First-principles data

According to DFT (r2SCAN), niobium vanadium oxide (NbVO5) (space group Pmn21) has a calculated density of 4.05 g/cc and a cohesive energy (E_coh) of 6.27 eV per atom.
At the r2SCAN+rVV10 level, magnesium gallium telluride (MgGa2Te4) (space group Pc) shows a calculated density of 5.01 g/cc, a decomposition energy (negative if stable) of 5 meV/atom and a cohesive energy (E_coh) of 3.12 eV per atom.
At the DFT (r2SCAN) level, rubidium actinium gallium sulfide (RbAc2GaS5) (space group I4/mcm) shows a calculated density of 5.32 g/cc, a decomposition energy (negative if stable) of 30 meV/atom and a cohesive energy (E_coh) of 4.76 eV per atom.
At the r2SCAN+U level, bismuth iron oxide (BiFeO4) (space group I41md) shows a calculated density of 7.49 g/cc and a decomposition energy (negative if stable) of 43 meV/atom.
According to r2SCAN+rVV10, lithium scandium sulfide (LiScS2) (space group R-3m) has a calculated density of 2.72 g/cc, a decomposition energy (negative if stable) of -90 meV/atom and a cohesive energy (E_coh) of 5.04 eV per atom.
According to DFT (r2SCAN), SrBa2Si3O9 (space group P-1) has a calculated density of 4.29 g/cc, a decomposition energy (negative if stable) of 11 meV/atom and a cohesive energy (E_coh) of 6.27 eV per atom.
According to r2SCAN+rVV10, MgSiH2F8 (space group P-1) has a calculated density of 2.72 g/cc, a decomposition energy (negative if stable) of 31 meV/atom and a cohesive energy (E_coh) of 4.50 eV per atom.
According to DFT (r2SCAN), calcium platinum scandium oxide (CaPtSc2O5) (space group Cmcm) has a calculated density of 5.89 g/cc, a decomposition energy (negative if stable) of 317 meV/atom and a cohesive energy (E_coh) of 6.02 eV per atom.
According to r2SCAN+rVV10, CrMn2SbO6 (space group R3) has a calculated density of 5.66 g/cc, a decomposition energy (negative if stable) of 38 meV/atom and a cohesive energy (E_coh) of 5.07 eV per atom.
According to DFT (r2SCAN), hafnium copper silicide (Hf3Cu4Si4) (space group Immm) has a calculated density of 9.38 g/cc, a decomposition energy (negative if stable) of 2 meV/atom, a cohesive energy (E_coh) of 5.38 eV per atom and an electronic density of states at the Fermi level N(E_F) of 0.40 per eV per atom.
At the r2SCAN+rVV10 level, sodium lutetium tantalum oxide (NaLu2TaO6) (space group R3) shows a calculated density of 8.42 g/cc, a decomposition energy (negative if stable) of 29 meV/atom and a cohesive energy (E_coh) of 6.97 eV per atom.
At the DFT-PBE level, intermetallic Sr3Bi2 (space group R-3c) shows a calculated density of 4.83 g/cc, a decomposition energy (negative if stable) of 63 meV/atom and a cohesive energy (E_coh) of 2.82 eV per atom.
According to r2SCAN+rVV10, lithium gold oxide (LiAuO2) (space group Immm) has a calculated density of 7.88 g/cc, a decomposition energy (negative if stable) of 197 meV/atom and a cohesive energy (E_coh) of 3.63 eV per atom.
According to DFT-PBE, lithium hafnium nitride (Li2HfN2) (space group P-3m1) has a calculated density of 7.28 g/cc and a cohesive energy (E_coh) of 5.21 eV per atom.
According to r2SCAN+U, Mg3NiO4 (space group Pm-3m) has a calculated density of 4.38 g/cc and a decomposition energy (negative if stable) of -12 meV/atom.
According to r2SCAN+rVV10, GdSF (space group P4/nmm) has a calculated density of 6.94 g/cc, a decomposition energy (negative if stable) of -49 meV/atom and a cohesive energy (E_coh) of 6.11 eV per atom. In experiments on it, the density is 6.85 g/cm³ (tetragonal PbFCl type, X-ray density).
According to r2SCAN+D4, (C3H6O)(Br2) (space group C2/c) has a calculated density of 2.27 g/cc and a decomposition energy (negative if stable) of 156 meV/atom.
At the DFT (r2SCAN) level, intermetallic LaMn3Ni2 (space group P6/mmm) shows a calculated density of 7.07 g/cc, a decomposition energy (negative if stable) of 44 meV/atom, a cohesive energy (E_coh) of 3.98 eV per atom and an electronic density of states at the Fermi level N(E_F) of 0.67 per eV per atom.
At the DFT (r2SCAN) level, lutetium cobalt boride (LuCo4B4) (space group P42/n) shows a calculated density of 8.54 g/cc and an electronic density of states at the Fermi level N(E_F) of 0.259 per eV per atom.
At the DFT (r2SCAN) level, potassium technetium silver hydride (KTcAgH9) (space group Amm2) shows a calculated density of 3.44 g/cc, a decomposition energy (negative if stable) of 43 meV/atom and a cohesive energy (E_coh) of 2.69 eV per atom.
At the DFT (r2SCAN) level, ZnSi2S5 (space group C222) shows a calculated density of 2.64 g/cc, a decomposition energy (negative if stable) of 32 meV/atom and a cohesive energy (E_coh) of 3.98 eV per atom.
At the r2SCAN+rVV10 level, strontium niobium molybdenum oxide (Sr2NbMoO6) (space group P4/mbm) shows a calculated density of 5.97 g/cc, a decomposition energy (negative if stable) of 14 meV/atom, a cohesive energy (E_coh) of 6.34 eV per atom and an electronic density of states at the Fermi level N(E_F) of 0.12 per eV per atom.
According to r2SCAN+D4, AgPaSe3 (space group Cmcm) has a calculated density of 7.97 g/cc and a decomposition energy (negative if stable) of -18 meV/atom.
According to DFT (r2SCAN), lanthanum bismuth copper selenide (LaBiCu2Se4) (space group P3m1) has a calculated density of 6.55 g/cc, a decomposition energy (negative if stable) of 69 meV/atom and a cohesive energy (E_coh) of 3.88 eV per atom.